Calculated properties

BaCoInO4 [P1]
functional: r2SCAN+U
mass density: 6.30 g/cc
formation energy ΔE_cp relative to the most competing phases: 61 meV atom⁻¹

LaMgTiN3 [#70]
functional: r²SCAN
mass density: 5.45 g/cc
formation energy ΔE_cp relative to the most competing phases: 12 meV atom⁻¹
cohesive energy E_c: 5.66 eV per atom

LaBiZnO4 [#15]
functional: r2SCAN+rVV10
mass density: 7.14 g/cc
formation energy ΔE_cp relative to the most competing phases: 90 meV atom⁻¹
cohesive energy E_c: 5.07 eV per atom

PbF2 (lead fluoride) [#225]
functional: r²SCAN
mass density: 7.84 g/cc
formation energy ΔE_cp relative to the most competing phases: -196 meV atom⁻¹
cohesive energy E_c: 4.08 eV per atom
experimental value: density 7.66 g/cm³ (CaF2 type); PbF2 (phase not stated): cohesive energy 244.2 kcal/mol

V3Mn3C [Fd-3m]
functional: r²SCAN
mass density: 6.58 g/cc
formation energy ΔE_cp relative to the most competing phases: 133 meV atom⁻¹
cohesive energy E_c: 4.67 eV per atom
density of states at the Fermi level: 0.51 per eV per atom

Y3Rh2Sb3 [#160]
functional: r²SCAN
mass density: 7.33 g/cc
cohesive energy E_c: 5.00 eV per atom
density of states at the Fermi level: 0.557 per eV per atom

MnSi (manganese monosilicide) [#123]
functional: r²SCAN
mass density: 5.84 g/cc
cohesive energy E_c: 4.15 eV per atom
density of states at the Fermi level: 0.285 per eV per atom
experimental value: MnSi (P213): density 5.9 g/cm³ (given as specific gravity)

LaZnO2 [#129]
functional: r²SCAN
mass density: 6.75 g/cc
formation energy ΔE_cp relative to the most competing phases: 75 meV atom⁻¹
cohesive energy E_c: 5.41 eV per atom
density of states at the Fermi level: 0.03 per eV per atom

FePdSnGeS4 [P1]
functional: r2SCAN+rVV10
mass density: 4.32 g/cc
formation energy ΔE_cp relative to the most competing phases: 219 meV atom⁻¹
cohesive energy E_c: 3.97 eV per atom

HgP2 [#194]
functional: r2SCAN+rVV10
mass density: 6.46 g/cc
formation energy ΔE_cp relative to the most competing phases: 38 meV atom⁻¹
cohesive energy E_c: 2.57 eV per atom

ZrSbAs [#62]
functional: r2SCAN+rVV10
mass density: 7.19 g/cc
formation energy ΔE_cp relative to the most competing phases: 162 meV atom⁻¹
cohesive energy E_c: 4.68 eV per atom
density of states at the Fermi level: 0.21 per eV per atom

FeAu3As [#139]
functional: r2SCAN+rVV10
mass density: 13.98 g/cc
cohesive energy E_c: 3.77 eV per atom
density of states at the Fermi level: 0.387 per eV per atom

wurtzite MgO [P63mc]
functional: r²SCAN
mass density: 2.84 g/cc
cohesive energy E_c: 5.13 eV per atom
experimental value: MgO (cubic, Fm-3m): cohesive energy 5.17 eV per atom (atomization enthalpy at 298 K, thermochemical cycle); MgO (periclase, Fm-3m): density 3.6 g/cm³ (298 K)

BaAl2I8 [P-4n2]
functional: r²SCAN
mass density: 3.40 g/cc
formation energy ΔE_cp relative to the most competing phases: 11 meV atom⁻¹
cohesive energy E_c: 2.91 eV per atom

Sr3YFeN4 [#14]
functional: r²SCAN
mass density: 4.99 g/cc
formation energy ΔE_cp relative to the most competing phases: 80 meV atom⁻¹
cohesive energy E_c: 4.68 eV per atom

LiCo2F6 [#5]
functional: r2SCAN+U
mass density: 4.18 g/cc

Sr4Ni2O7 [#14]
functional: r2SCAN+U
mass density: 5.38 g/cc
formation energy ΔE_cp relative to the most competing phases: 14 meV atom⁻¹

ZrTaCo2 [#63]
functional: PBEsol
mass density: 10.86 g/cc
formation energy ΔE_cp relative to the most competing phases: 41 meV atom⁻¹
density of states at the Fermi level: 1.02 per eV per atom

LuAg3Br6 [#10]
functional: r2SCAN+rVV10
mass density: 5.89 g/cc
formation energy ΔE_cp relative to the most competing phases: 10 meV atom⁻¹
cohesive energy E_c: 3.37 eV per atom

Fe2Co4AlGe [P4/mmm]
functional: r²SCAN
mass density: 8.11 g/cc
formation energy ΔE_cp relative to the most competing phases: -18 meV atom⁻¹
cohesive energy E_c: 4.78 eV per atom
density of states at the Fermi level: 0.17 per eV per atom

Sr3ZrSe5 [#12]
functional: r2SCAN+rVV10
mass density: 4.80 g/cc
formation energy ΔE_cp relative to the most competing phases: 59 meV atom⁻¹
cohesive energy E_c: 4.87 eV per atom
density of states at the Fermi level: 0.12 per eV per atom

ScGe3As5 [#156]
functional: r2SCAN+rVV10
mass density: 5.22 g/cc
formation energy ΔE_cp relative to the most competing phases: 41 meV atom⁻¹
cohesive energy E_c: 3.88 eV per atom
density of states at the Fermi level: 0.10 per eV per atom

PtOF2 [#18]
functional: r2SCAN+rVV10
mass density: 8.96 g/cc
formation energy ΔE_cp relative to the most competing phases: 58 meV atom⁻¹
cohesive energy E_c: 3.79 eV per atom

MgZrSe3 [#194]
functional: r2SCAN+rVV10
mass density: 4.37 g/cc
formation energy ΔE_cp relative to the most competing phases: 230 meV atom⁻¹
cohesive energy E_c: 4.48 eV per atom

Cs2SrSnI6 [#14]
functional: r²SCAN
mass density: 4.37 g/cc
formation energy ΔE_cp relative to the most competing phases: -1 meV atom⁻¹

BiRuTaO7 [#1]
functional: r2SCAN+rVV10
mass density: 7.90 g/cc
formation energy ΔE_cp relative to the most competing phases: 58 meV atom⁻¹
cohesive energy E_c: 5.56 eV per atom
density of states at the Fermi level: 0.10 per eV per atom

Ni5SnO4(BO3)2 [#14]
functional: r2SCAN+U
mass density: 5.63 g/cc
formation energy ΔE_cp relative to the most competing phases: 48 meV atom⁻¹

TaVMn2 [#225]
functional: r²SCAN
mass density: 10.98 g/cc
cohesive energy E_c: 4.86 eV per atom
density of states at the Fermi level: 0.275 per eV per atom

AgNi3Fe2O4(BO3)2 [#10]
functional: r2SCAN+U
mass density: 5.40 g/cc
formation energy ΔE_cp relative to the most competing phases: 47 meV atom⁻¹

Mn3FeSi4 [#146]
functional: r²SCAN
mass density: 5.96 g/cc
formation energy ΔE_cp relative to the most competing phases: 21 meV atom⁻¹
cohesive energy E_c: 4.44 eV per atom
density of states at the Fermi level: 0.29 per eV per atom

CaCoO2 [#186]
functional: r2SCAN+U
mass density: 4.14 g/cc
formation energy ΔE_cp relative to the most competing phases: 90 meV atom⁻¹

LuMgTiH7 [#20]
functional: r2SCAN+rVV10
mass density: 5.20 g/cc
formation energy ΔE_cp relative to the most competing phases: 199 meV atom⁻¹
cohesive energy E_c: 3.11 eV per atom
density of states at the Fermi level: 0.04 per eV per atom